Task: estimate the rSCAN result for Be2HgMgTe4 in P3m1.
Answer: directional harmonic mean hole mass ⟨1/mh*⟩⁻¹ 0.291 m0

Q: What does SCAN give for IrSF in P3m1?
A: The directional harmonic mean hole mass ⟨1/mh*⟩⁻¹ is 1.396 m0.

Q: What does mTASK give for Bi3BrO4 in P4/mmm?
A: The directional harmonic mean hole mass ⟨1/mh*⟩⁻¹ is 2.999 m0 and the median optical transition energy is 7.672 eV.

Q: What does PBEsol give for AlAsGaSb in P3m1 (remark: doubtful: the gap is so narrow that the bands may be inverted)?
A: The directional harmonic mean hole mass ⟨1/mh*⟩⁻¹ is 0.126 m0.

Q: What does TASK give for Mg4S2SeTe in Amm2?
A: The directional harmonic mean hole mass ⟨1/mh*⟩⁻¹ is 0.611 m0.

Q: What does r2SCAN give for Br2ClLa in Cmcm?
A: The directional harmonic mean hole mass ⟨1/mh*⟩⁻¹ is 0.869 m0, the polycrystalline shear modulus in the Voigt-Reuss-Hill approximation is 9.21 GPa, the modulus of elasticity (Hill average) is 23.76 GPa, the highest Gamma-point phonon wavenumber of the calculated cell is 220.8 cm-1, the polycrystalline Poisson's ratio ν (Hill average) is 0.290 and the longitudinal wave velocity of the polycrystalline aggregate is 2.647 km/s.

Q: What does BEEF-vdW give for SSc4SeTe4 in Pm?
A: The directional harmonic mean hole mass ⟨1/mh*⟩⁻¹ is 0.308 m0.

Task: estimate the TASK result for CdHg2Te6Zn3 in Pmm2.
Answer: directional harmonic mean hole mass ⟨1/mh*⟩⁻¹ 0.208 m0

Q: What does PBEsol give for ordered AlP0.75As0.25 in P-4m2?
A: The directional harmonic mean hole mass ⟨1/mh*⟩⁻¹ is 0.329 m0, the polycrystalline shear modulus in the Voigt-Reuss-Hill approximation is 44.39 GPa, the modulus of elasticity (Hill average) is 113.0 GPa, the elastic constant C11 is 151.3 GPa and the elastic constant C12 is 35.00 GPa.

Task: estimate the LDA result for RbInGeBr6 in P312 (remark: doubtful).
Answer: directional harmonic mean hole mass ⟨1/mh*⟩⁻¹ 5.385 m0

Task: estimate the PBEsol result for LuScGe2O7 in C2 (remark: doubtful).
Answer: directional harmonic mean hole mass ⟨1/mh*⟩⁻¹ 2.418 m0

Q: What does HSE06 give for LaNaNbO6Sc in R3?
A: The directional harmonic mean hole mass ⟨1/mh*⟩⁻¹ is 2.051 m0, the polycrystalline shear modulus in the Voigt-Reuss-Hill approximation is 48.25 GPa, the modulus of elasticity (Hill average) is 124.3 GPa, the elastic constant C11 is 213.2 GPa, the elastic constant C12 is 99.81 GPa and the elastic constant C13 is 46.18 GPa.

Task: estimate the r2SCAN result for As4BeGe2Mg in I-4.
Answer: directional harmonic mean hole mass ⟨1/mh*⟩⁻¹ 0.212 m0, polycrystalline shear modulus in the Voigt-Reuss-Hill approximation 39.46 GPa, modulus of elasticity (Hill average) 98.94 GPa, elastic constant C11 102.3 GPa, elastic constant C12 47.73 GPa and elastic constant C13 48.86 GPa

Task: estimate the r2SCAN result for Hf2SnTiO8 in Cmm2.
Answer: directional harmonic mean hole mass ⟨1/mh*⟩⁻¹ 1.919 m0

Task: estimate the HSE06 result for AgC2Cs in P4/mmm (remark: doubtful).
Answer: directional harmonic mean hole mass ⟨1/mh*⟩⁻¹ 0.903 m0

Q: What does v2-sregTM give for Ag2Cu2TiS4 in I-42m?
A: The directional harmonic mean hole mass ⟨1/mh*⟩⁻¹ is 1.130 m0.

Task: estimate the r2SCAN result for Mg2O7Si2Sr in Imm2 (remark: doubtful).
Answer: directional harmonic mean hole mass ⟨1/mh*⟩⁻¹ 3.400 m0

Q: What does r2SCAN-L give for rubidium hexachlorohafnate (Rb2HfCl6) in P-3m1 (remark: doubtful)?
A: The directional harmonic mean hole mass ⟨1/mh*⟩⁻¹ is 1.762 m0.

Task: estimate the AK13 result for CaMgRb2Sb2 in P-4m2 (remark: doubtful).
Answer: directional harmonic mean hole mass ⟨1/mh*⟩⁻¹ 1.232 m0

Q: What does LDA give for Cs2CaBr2I2 in I4/mmm (remark: doubtful)?
A: The directional harmonic mean hole mass ⟨1/mh*⟩⁻¹ is 1.702 m0.

Q: What does PBEsol give for MgS5Sr4 in I4/mmm?
A: The directional harmonic mean hole mass ⟨1/mh*⟩⁻¹ is 0.577 m0, the polycrystalline shear modulus in the Voigt-Reuss-Hill approximation is 35.22 GPa, the modulus of elasticity (Hill average) is 87.08 GPa, the elastic constant C11 is 98.16 GPa and the elastic constant C12 is 44.00 GPa.

Q: What does PBEsol give for Ag2InScSe3S in P1?
A: The directional harmonic mean hole mass ⟨1/mh*⟩⁻¹ is 0.701 m0, the polycrystalline shear modulus in the Voigt-Reuss-Hill approximation is 10.15 GPa, the modulus of elasticity (Hill average) is 28.65 GPa, the polycrystalline Poisson's ratio ν (Hill average) is 0.412 and the longitudinal wave velocity of the polycrystalline aggregate is 3.621 km/s.

Q: What does r2SCAN+D3(BJ) give for BiTlSe3 in R3m?
A: The directional harmonic mean hole mass ⟨1/mh*⟩⁻¹ is 0.443 m0.

Task: estimate the AK13 result for GaAlSTeSe in P1.
Answer: directional harmonic mean hole mass ⟨1/mh*⟩⁻¹ 0.818 m0